1. Ba<sub>2</sub>FeH<sub>6</sub> in Fm-3m: optPBE-vdW (remark: doubtful) electron effective mass 2.01 m_e
2. BaLa2PbO6 in R-3: PBEsol electron effective mass 0.61 m_e
3. BaLi<sub>2</sub>GeSSe<sub>3</sub> in P1: r²SCAN electron effective mass 0.41 m_e
4. BaLa<sub>2</sub>Nb<sub>2</sub>O<sub>9</sub> in I4/mmm: r²SCAN electron effective mass 0.46 m_e
5. SrAl<sub>2</sub>S<sub>4</sub> in I422: r²SCAN electron effective mass 0.59 m_e
6. GeH<sub>3</sub>Cl in Cmc2<sub>1</sub>, +2% biaxial strain in the (001) plane: LDA electron effective mass 0.57 m_e
7. KGaBr6 in P1: EV93 (remark: doubtful) electron effective mass 2.41 m_e
8. BeZnSe<sub>2</sub> in Pmc2<sub>1</sub>: HSE06 electron effective mass 0.19 m_e
9. SrPbF<sub>6</sub> in R-3: BLYP electron effective mass 1.02 m_e
10. C<sub>2</sub>H<sub>7</sub>N<sub>3</sub>S<sub>2</sub> in P-1: PBEsol+D3 electron effective mass 1.65 m_e
11. C4H5N3O2 in P1, +2% uniaxial strain along [010]: HSE06+D3 electron effective mass 2.75 m_e
12. BaAl<sub>2</sub>Sn<sub>2</sub>O<sub>8</sub> in P-3: HSEsol electron effective mass 0.46 m_e
13. In4AlP4As in R3m, -1% biaxial strain in the (11-20) plane: PBEsol electron effective mass 0.06 m_e
14. CaTl<sub>2</sub>Se<sub>2</sub>O<sub>8</sub> in R-3m, on the lattice of SrTl2Se2O8: PBEsol electron effective mass 0.65 m_e
15. C<sub>6</sub>H<sub>6</sub>Br<sub>2</sub>N<sub>2</sub>O in P-1, on the lattice of C6H6I2N2O: r²SCAN+D3(BJ) (remark: doubtful) electron effective mass 3.18 m_e
16. C12H8N2Se4 in P-1: r²SCAN+D3(BJ) electron effective mass 0.51 m_e
17. Cs<sub>2</sub>MoOBr<sub>5</sub> in I4mm: r²SCAN electron effective mass 1.75 m_e
18. C<sub>16</sub>H<sub>6</sub>F<sub>4</sub>N<sub>2</sub>O<sub>2</sub> in P2<sub>1</sub>/c: r²SCAN+D3(BJ) electron effective mass 4.09 m_e
19. HfSn<sub>2</sub>SSe<sub>5</sub> in P3m1, -0.75% uniaxial strain along [1-100]: HSE06+D3 (remark: doubtful) electron effective mass 0.40 m_e
20. B<sub>6</sub>Sb in R-3m: r²SCAN electron effective mass 0.21 m_e
21. C<sub>54</sub>H<sub>58</sub>Ge<sub>2</sub> in P-1: MGGAC (remark: doubtful) electron effective mass 1.52 m_e
22. NaCaLuH<sub>6</sub> in P-6, -0.8% biaxial strain in the (11-20) plane: r²SCAN electron effective mass 1.03 m_e
23. TiSHCl in R3m, +1.6% biaxial strain in the (0001) plane: TM electron effective mass 1.97 m_e
24. BaSc<sub>2</sub>HfO<sub>6</sub> in P4/mmm: PBEsol electron effective mass 0.58 m_e
25. Y<sub>2</sub>ScGaO<sub>6</sub> in R-3: PBEsol electron effective mass 0.81 m_e
26. C<sub>6</sub>H<sub>4</sub>BrNO<sub>3</sub> in P2<sub>1</sub>/c: HSE06+D3 electron effective mass 2.71 m_e
27. Cu<sub>2</sub>HgSiS<sub>2</sub>TeSe in P1, -4.5% biaxial strain in the (001) plane, other dimensions held: optPBE-vdW electron effective mass 0.13 m_e
28. HfSnO<sub>4</sub> in P-4m2, at 6 GPa: MS2 electron effective mass 0.30 m_e
29. Sr2NiWO6 in I4/m: mBJ electron effective mass 2.12 m_e
30. W<sub>2</sub>Mo<sub>2</sub>SSe<sub>7</sub> in P3m1: rev-vdW-DF2 (remark: doubtful) electron effective mass 0.74 m_e
31. AgZn<sub>2</sub>GaS<sub>2</sub>Se<sub>2</sub> in Cm: PBEsol electron effective mass 0.13 m_e
32. MgK<sub>2</sub>SnS<sub>4</sub> in P-42m, on the lattice of MgAg2SnS4: PBEsol electron effective mass 0.33 m_e